1. hydroxylated α-Al2O3(0001) with 15.3 bridging OH/nm², reaction O-H* + O-Co(C5H5)* → (O)2Co* + CpH (later ligand exchange; following O-H* + CoCp2 → O-Co(C5H5)* + CpH; the grafted Co is bonded to one O and two OH of the surface), 1.37 nm² cell: HSE06-D3(BJ)//r2SCAN+rVV10 (remark: not checked against measurements; its electronic state is in doubt; the initial surface has a lower form; the reference surface isn't in its lowest form; the surface rearranged as it relaxed) ΔE_r at the best site identified, products at infinite separation 1.28 eV
2. atomic P on the Mo(110) surface, 1.8 P atoms/nm², most stable site: rev-vdW-DF2 (remark: this method missed its lab check on pure metals) P chemisorption energy (gas ref. PH3 − 3/2 H2, exothermic negative) -2.46 eV